crystal  space group  case  functional  mean transverse strain ε_trans [%]
SrCu2O2  I41/amd  +0.75% uniaxial strain along [110]  HSE  -0.304
LuNi5 intermetallic  #191  uniaxially strained by +3% along [0001]  GGA-PBEsol  -0.716
vanadium sulfide V5S4  #87  uniaxially strained by +0.5% along [001]  r²SCAN  -0.098
InBi intermetallic  #129  uniaxially strained by +2% along [110]  r²SCAN  -0.921
sodium lithium rhodium sulfide NaLi2Rh3S6  #148  uniaxially strained by -0.8% along [0001]  HSE  0.138
ThBi  R-3m  -1% uniaxial strain along [0001]  GGA-PBEsol  0.498
Ag7Ga2 intermetallic  #164  uniaxially strained by +2% along [0001]  r²SCAN  -0.641
wurtzite InAs  P63mc  +3% uniaxial strain along [0001]  r²SCAN  -0.545
chalcopyrite AgGaTe2  -  uniaxially strained by -0.5% along [110]  HSE  0.158
HfNiAl intermetallic  #189  uniaxially strained by -1.2% along [1-100]  r²SCAN  0.505
Ba4Mg4AlGa3 intermetallic  #107  uniaxially strained by -0.75% along [110]  r²SCAN  0.272
Zr3TiC2Sn2  #156  uniaxially strained by +2.4% along [11-20]  r²SCAN  -0.558
Bi3Se4  R-3m  -1% uniaxial strain along [0001]  r2SCAN+D3(BJ)  0.225
Mo2V2STe7  #156  uniaxially strained by +1% along [0001]  rev-vdW-DF2  -0.092
Hf2Zr2S7Se  #156  uniaxially strained by +2% along [0001]  HSE06+D3  -0.037
SiGe7  #115  uniaxially strained by -1.5% along [001]  r²SCAN  0.404
SrTlO6I  #149  uniaxially strained by -1% along [1-100]  HSE  0.390
cerium cobalt silicide CeCoSi  #129  uniaxially strained by +1.5% along [001]  GGA-PBEsol  -0.497
hexagonal Sb2Te  P-3m1  -3% uniaxial strain along [11-20]  r2SCAN+D3(BJ)  1.212
ScNi3Ga2 intermetallic  #194  uniaxially strained by -3% along [0001]  r²SCAN  0.721
scandium titanium zinc nitride Sc2TiZnN  #123  uniaxially strained by -3% along [001]  r²SCAN  0.670
lithium calcium silver arsenide Li2CaAg2As2  #166  uniaxially strained by +1.5% along [0001]  r²SCAN  -0.121
PtCoO2  R-3m  -2% uniaxial strain along [1-100]  r²SCAN  0.547
Cd4HgZnTe6  P3m1  +3% uniaxial strain along [0001]  HSE  -0.785
ZrTiO4  P-421m  +1% uniaxial strain along [001]  GGA-PBEsol  -0.340
palladium bismuth telluride Pd2BiTe  #187  uniaxially strained by +2.4% along [1-100]  r²SCAN  -0.948
magnesium lead tin selenide MgPb3Sn2Se6  #156  uniaxially strained by +2% along [11-20]  r²SCAN  -0.619
barium hafnium oxide Ba4Hf3O10  #139  uniaxially strained by -1% along [001]  HSE  0.215
Ba2TlPCl2  #187  uniaxially strained by -0.75% along [1-100]  r²SCAN  0.243
CuMo8 intermetallic  #139  uniaxially strained by +1.5% along [110]  r²SCAN  -0.512
MoRh3Al2  P4/mmm  -1.5% uniaxial strain along [001]  r²SCAN  0.455
trirutile CuTa2O6  -  uniaxially strained by -3% along [110]  r²SCAN  1.046